{"formula": "amorphous InGaZnO_x (In/Ga/Zn molar ratio 2/1/2)", "case": "O atom (bonded to 2 Ga and 1 Zn; to 1 In, 2 Ga and 1 Zn without the defect; 2.90 Å from the defect) at an O vacancy holding two H (charge 0; as two H on metals; the missing O was bonded to 2 In and 1 Zn; nearest metals Zn at 2.0 Å, In at 2.1 Å, Zn at 2.9 Å, In at 3.1 Å and Zn at 3.4 Å)", "xc": "LAK on r²SCAN geometries", "remark": "such values missed their lab check; a learned potential made the glass; includes a lasting rearrangement of the glass", "quadrupole coupling C_Q of ¹⁷O [MHz]": -3.25}
{"formula": "gas-phase proton-transfer reaction HfI4 + CH3CH2OH → Hf(CH3CH2O)I3 + HI", "xc": "PBE0-D3(BJ)//ωB97X-D3(BJ)", "remark": "the same calculation in ωB97M-V missed its lab check on transition metals' reaction enthalpies", "reaction enthalpy at 298 K [kJ/mol]": -20.6}